Calculated properties

* H_i in a-In-W-O (In:W = 5:1), charge +1, as a hydroxyl whose O is bonded to In at 2.15 Å, In at 2.18 Å, In at 2.56 Å, with the next O 1.96 Å from H: r2SCAN (remark: a learned potential made the glass; this method's wavenumbers just missed their lab check) harmonic ν(O-H) 3533 cm^-1, interatomic distance of the O–H bond 0.977 Å, net Bader charge of H 0.62 e